- YSc2Al6 (space group P6/mmm, no. 191): r²SCAN lattice constant a 7.748 angstrom, lattice constant c 3.327 angstrom, mass density 3.271 g/cm^3, average nearest-neighbor distance ⟨d_NN⟩ 2.715 angstrom